Computed values

When monoclinic Ga6PAs2Sb3 (Pm) (uniaxial strain ∥ [001]: -0.75%) is calculated with PET-MAD-S 1.6 (machine-learned potential), the cell volume per atom is 25.1 Å^3/atom.